Simulation summary

We ran r2SCAN+rVV10 on a Pca2_1 HfO2 (011) slab in vacuum (8 cation layers) (polar axis c, with 3 × (O added as a peroxide) on each face per 37 Å² cell) (remark: not checked against measurements) and found that its mean bond length of peroxide O bound to 3 cations (at the polarization's negative face) is 2.23 Å and its mean Bader charge of peroxide O bound to 3 cations (at the polarization's negative face) is -0.78 e.

When a vacuum-separated ZrO2 (101) slab containing 5 cation planes and constructed from the tetragonal structure (space group P42/nmc) (indexed on a 3.6 × 3.6 × 5.2 Å cell, with 4 × (O added as a peroxide) on each face per 45 Å² cell) is calculated with r2SCAN+rVV10 (remark: not checked against measurements), the mean bond length of peroxide O bound to 3 cations (at the face with the higher vacuum level) is 2.19 Å and the mean Bader charge of peroxide O bound to 3 cations (at the face with the higher vacuum level) is -0.80 e.

When a freestanding (110)-oriented rutile TiO2 (P42/mnm) film 4 cation layers thick (2×1 cell, with 2 × (O added as a peroxide) on each face per 38 Å² cell) is calculated with r2SCAN+rVV10 (remark: not checked against measurements), the mean bond length of peroxide O bound to 3 cations (at the surface) is 2.12 Å and the mean Bader charge of peroxide O bound to 3 cations (at the surface) is -0.67 e.